Within r²SCAN, Y4GaN3 (P63/mmc) is found to have a calculated energy band gap of 0.0 eV. Within HSE, BiTmBa2O6 (R-3) (remark: 4f levels left out) is found to have a calculated energy band gap of 3.6 eV. Within RPBE, the (111) surface of CoPd3 (Pm-3m) is found to have a DFT-RPBE adsorption energy E_ads of H of -0.29 eV, a DFT-RPBE OH adsorption energy of 0.38 eV and a RPBE-calculated ΔE_ads(H) − ΔE_ads(OH) of -0.66 eV. Fe2La2Si2C (C2/m) was studied in r²SCAN, where its bulk modulus B equals 80 GPa. Within r2SCAN+rVV10, KPt6TlB2 (P6/mmm) is found to have a mass density of 15.25 g cm⁻³, an E_hull (compound itself excluded from the hull) of 119 meV per atom, a crystal binding energy relative to isolated atoms of 5.45 eV atom⁻¹ and a total density of states (TDOS) at EF of 0.34 per eV per atom. Within r2SCAN+rVV10, Pb2Cs2Te3 (I213) is found to have a net spin moment of 0.0 μB per atom. Within r²SCAN, a Mo2Ti2C3(101) slab (C2/m) is found to have a specific surface energy of 2.2 J/m². ordered Cd0.8Zn0.2S (R3m) was studied in r2SCAN+rVV10, where its E_form equals -0.8 eV atom⁻¹. Ga5Ni (I4/mcm) was studied in GGA-PBEsol, where its net spin moment equals 0.0 μB per atom. Within r2SCAN+U, VGaSc2O6 (Ibca) is found to have a calculated energy band gap of 1.8 eV. Within r2SCAN+rVV10, Cd2TeS (R3m) is found to have a G-modulus of 14 GPa and a modulus of elasticity of 39 GPa. Within r2SCAN+rVV10, a CrY3C3(010) slab (Cmcm) is found to have a specific surface energy of 1.4 J/m².